First-principles data

BiPTe2S [P2/m] | HSE06+D3(BJ) | formation energy per atom -0.06 eV per atom
VIr [Pm-3m] | r2SCAN | density of electronic states g(E) within roughly 0.2 eV on either side of the Fermi level 0.981 states/eV per atom | mean Fermi speed 3.823 10⁵ m/s | DOS spin polarization near E_F 82.96 % | largest local magnetic moment (spin contribution) 1.496 μ_B
SrCaS6 [P-4] | r2SCAN | directionally averaged hole effective mass (harmonic mean) 1.359 m_e | frequency of the highest optical mode at Γ in the computed cell 466.3 cm-1 | ΔE_mix vs. P-421m SrS3 and P-421m CaS3 1.670 meV per atom
BaPtZnIn [R3m] | r²SCAN+rVV10 | density of electronic states g(E) within roughly 0.2 eV on either side of the Fermi level 0.438 states/eV per atom | mean Fermi speed 5.174 10⁵ m/s
diyttrium trisulfide [C2/m] | PET-OMat-S (machine-learned potential) (remark: without LO-TO splitting) | ω_max(Γ) 300 cm-1
Nb3AlC2N2 [P3m1] | SG4 | cell volume per atom 12.7 A^3/atom
Cu3SbS4 [P-43m] | r2SCAN | lowest zone-centre optic mode frequency (negative when imaginary) 75.35 cm-1
Ta2Fe3Mn [R-3m] | HSE06 | cell volume per atom 14.4 A^3/atom